First-principles data

[r²SCAN] Ni2Cu (I4/mmm): spectral reflectance R(λ) at 450 nm = 62 %, spectral reflectance R(λ) at 550 nm = 66 %, spectral reflectance R(λ) at 633 nm = 70 %, spectral reflectance R(λ) at 650 nm = 71 %
[r²SCAN] GaPtIrSc (Pmmm): spectral reflectance R(λ) at 450 nm = 51 %, spectral reflectance R(λ) at 550 nm = 47 %, spectral reflectance R(λ) at 633 nm = 50 %, spectral reflectance R(λ) at 650 nm = 51 %
[r²SCAN] Mo3NaS3 (P63/m): spectral reflectance R(λ) at 450 nm = 46 %, spectral reflectance R(λ) at 550 nm = 38 %, spectral reflectance R(λ) at 633 nm = 36 %, spectral reflectance R(λ) at 650 nm = 37 %
[r²SCAN] Y4RuCu2Zn (R-3m): spectral reflectance R(λ) at 450 nm = 42 %, spectral reflectance R(λ) at 550 nm = 46 %, spectral reflectance R(λ) at 633 nm = 50 %, spectral reflectance R(λ) at 650 nm = 49 %